We ran DFT-PBEsol on HfGeSiN4 [I212121] and found that its lattice constant a is 6.002 Å, its lattice constant b is 7.003 Å, its lattice constant c is 7.377 Å, its density is 7.180 g/cm³, its mean distance to the nearest neighbour is 1.816 Å and its mean distance from Ge to its 4 nearest neighbours is 1.874 Å.

We ran WC on the (11-20) facet of CuSbSr [#194] (6.7 Å thin film) and found that its calculated band gap is 0.3 eV.

We ran PBEsol+D3(BJ) on B2NAs [C2/m] and found that its density of states within about 0.4 eV of the Fermi level is 0.142 states/eV per atom.

When Ta2NbN3 [P-6] is calculated with DFT-PBE, the density of states within about 0.4 eV of the Fermi level is 0.121 states/eV per atom.

When ordered BaTe0.75Se0.25 [#221] is calculated with DFT-PBEsol, the density is 5.182 g/cm³, the mean distance to the nearest neighbour is 3.434 Å, the lattice constant a is 6.868 Å, the mean distance from Te to its 6 nearest neighbours is 3.434 Å and the mean distance from Se to its 6 nearest neighbours is 3.434 Å.

When a Si_{B} center in calcite-type BGaO3 (1 of 8 replaced) is calculated with DFT (r2SCAN), the substitution energy is 3.3 eV.

We ran DFT-PBE on C substituting for N (next to 3 Ta and 3 Ti) in TiTaNb2N4 [P3m1] (under +1.5% of biaxial strain in the (0001) plane, 6.25% C) and found that its density of states within about 0.4 eV of the Fermi level is 0.320 states/eV per atom.

When the (100) facet of ordered Cd0.5Hg0.5S [#31] (4.2 Å thin film) is calculated with DFT-PBEsol, the ionization potential is 5.9 eV.

When a neutral As_{Pd} center in As2CaPd2 [#139] (25 atoms per supercell) is calculated with MS2, the density of states within about 0.4 eV of the Fermi level is 0.358 states/eV per atom.

When the (110) facet of CoMn2Ni [#123] (8.1 Å thin film) is calculated with DFT-PBEsol, the density of states within about 0.2 eV of the Fermi level is 1.123 states/eV per atom, the spin polarisation near the Fermi level is 34.79 % and the largest spin moment on one atom is 3.281 μB.

We ran HSE06@PBE on a sheet of BiGeSbSe4 (remark: doubtful) and found that its ionization potential is 5.9 eV.

When CuF4In [#12] is calculated with DFT-PBEsol, the lattice constant a is 6.907 Å, the lattice constant b is 7.325 Å, the lattice constant c is 3.348 Å, the density is 5.014 g/cm³, the mean distance to the nearest neighbour is 2.026 Å and the β of the conventional cell is 95.89 °.

When the (11-20) surface of ZrV2CN2 [P3m1] (7.6 Å film) is calculated with DFT (r2SCAN), the work function is 3.3 eV.

We ran MEAM (force field) on the (11-20) facet of w-AlN (9.3 Å thin film) and found that its surface energy is 1.8 J/m².

When an O_{N} center (next to 6 Hf) in Hf3InN4 [#221] (1 of 16 replaced) is calculated with DFT-PBE, the density of states within about 0.4 eV of the Fermi level is 0.270 states/eV per atom.

We ran DFT-PBE on a neutral N vacancy (site 3 of 8) in GeSi5N8 [Pm] (28-atom cell) and found that its calculated widest gap near the Fermi level is 1.296 eV and its calculated gap between filled and empty levels is 0.000 eV.